Simulation summary

| crystal | symmetry | case | theory | remark | result |
|---|---|---|---|---|---|
| ZrWTe<sub>8</sub> | P422 | (100)-oriented surface, 6.6 Å film | PBE | - | density of states within about 0.2 eV of the Fermi level 0.739 states/eV per atom |
| In5PAs4 | R3m | (11-20) surface, 6.4 Å film | r²SCAN | - | electron affinity 4.41 eV |
| MoSeTe | P-3m1 | two-dimensional crystal, 3 layers | rVV10 | doubtful | ionization potential 4.28 eV |
| GeSi3 | P3m1 | Mg substituting for Si (site 5 of 9), 1 in 27 | PBE | doubtful: the moment doesn't fit the electron count, so bands are partly filled on this k-mesh | net spin moment of the cell 0.875 μB; largest spin moment on one atom 0.053 μB |
| SnSSe | C2/m | two-dimensional crystal, 2 layers | PBEsol+D3(BJ) | - | mean electron effective mass 0.32 electron masses |
| ZrTaSi<sub>4</sub> | F222 | - | PET-OMat-S (machine-learned potential) | - | volume 15.6 Å³ per atom |
| wurtzite AlSb | - | (10-10)-oriented surface, 15.0 Å film | PBEsol | - | mean distance to the nearest neighbour 2.648 Å; distance between the film's outermost nuclei 13.14 Å; shortest distance between two atoms 2.585 Å |
| Ti<sub>2</sub>NbMoN<sub>4</sub> | P-3m1 | antimony incorporated on the molybdenum sublattice (Sb<sub>Mo</sub>), 1 in 4 | MACE-MPA-0 (machine-learned potential) | - | substitution energy 4.41 eV |
| CdZnTe2 | P3m1 | - | PBE | - | lattice constant a 4.509 Å; lattice constant c 7.458 Å |
| Hf<sub>2</sub>SnSiO<sub>8</sub> | I-4m2 | - | PBEsol | - | computed band gap 3.48 eV |
| In<sub>3</sub>Al<sub>2</sub>As<sub>5</sub> | Imm2 | (100)-oriented surface, 4.2 Å film | r²SCAN | - | computed smallest direct gap 1.925 eV |
| LiPdGa<sub>2</sub> | Fm-3m | neutral palladium vacancy (V<sub>Pd</sub>), 32-atom cell | SCAN | - | density of states within about 0.4 eV of the Fermi level 0.245 states/eV per atom |